## TlZr4O2N3 in R-3m, (0001) surface
r²SCAN results
surface energy: 0.13 J/m2

## KBa<sub>2</sub>VO<sub>5</sub>(101) surface in I4/mcm, tetragonal
r²SCAN results
surface energy: 0.59 J/m2

## tetragonal SiS2 in I-42d, (110) surface
r²SCAN+rVV10 results
surface energy: 0.80 J/m2

## BaNb2WO6 in P-62m, (0001) surface
r²SCAN results
surface energy: 1.00 J/m2

## LiCa<sub>2</sub>IBr<sub>2</sub>ClF(001) surface in P-1, triclinic
r²SCAN+rVV10 results
surface energy: 0.07 J/m2

## NbS<sub>2</sub>I<sub>2</sub>(11-2) surface in C2/m, monoclinic
r²SCAN+D4 results
surface energy: 0.20 J/m2

## MgAs<sub>2</sub>O<sub>4</sub>(201) surface in P4<sub>2</sub>/mbc, tetragonal
r²SCAN results
surface energy: 0.50 J/m2

## ScTiPd2Sn2 in P-4m2, (111) surface
DFT-LDA results
surface energy: 1.66 J/m2

## ScZr<sub>2</sub>Ni<sub>2</sub>(0001) surface in R-3, rhombohedral, without spin polarization
r²SCAN results
surface energy: 1.59 J/m2

## Ca<sub>6</sub>NiCu<sub>5</sub>As<sub>6</sub>(11-23) surface in P-62m, hexagonal, without spin polarization
r²SCAN results
surface energy: 1.06 J/m2

## Hf12O23 in P1, (1-20) surface
r²SCAN results
surface energy: 1.08 J/m2

## Li<sub>3</sub>CuHgZnSnSiS<sub>8</sub>(110) surface in P2, monoclinic
r²SCAN results
surface energy: 0.49 J/m2

## Cu<sub>12</sub>Sb<sub>3</sub>AsS<sub>16</sub>(201) surface in Amm2, orthorhombic
r²SCAN results
surface energy: 0.33 J/m2

## Ti5N2 in C2/c, (510) surface
r²SCAN results
surface energy: 2.28 J/m2

## V<sub>4</sub>Mo<sub>3</sub>Tc(02-21) surface in R-3m, rhombohedral
r²SCAN results
surface energy: 3.28 J/m2

## double perovskite Ba<sub>2</sub>MgMoO<sub>6</sub>(100) surface
r²SCAN results
surface energy: 1.17 J/m2